## 4H-SiC (No. 186), F<sub>i</sub>-Si<sub>C</sub> complex, 4H polytype, charge 0, spin 1/2, on the hexagonal site of C, about Cs symmetry, nucleus: Si with 3 C at 1.84 to 1.91 Å, 1 F at 2.07 Å and 1 Si at 2.22 Å, 2.22 Å from the atom with the most spin
HSE06 results
remark: this charge is never the stable one; the isotropic part lacks core polarization
²⁹Si Fermi contact term: -46.7 MHz
anisotropic ²⁹Si hyperfine constant b (A∥ = a + 2b): -14.3 MHz

## Si, Bi<sub>Si</sub>-Au<sub>Si</sub> complex, charge +1, spin 3/2, about C3v symmetry, nucleus: Si with 4 Si at 2.35 to 2.36 Å, 5.92 Å from the atom with the most spin, mean of 6 alike
HSE06 results
remark: the ground state is unsure; the isotropic part lacks core polarization
²⁹Si Fermi contact term: -5.68 MHz
anisotropic ²⁹Si hyperfine constant b (A∥ = a + 2b): -1.50 MHz